* BaMnCO3F2 (space group P63/m), Sr substituting for Ba, 1 in 6: BEEF-vdW M$_{tot}$ per cell 30 μ_B, largest local magnetic moment (spin contribution) 4.524 μ_B
* Cs2NiBr5 (space group I4mm), (100) surface, 11.3 Å film: HSE E$_{vac}$ − E$_{VBM}$ 6.75 eV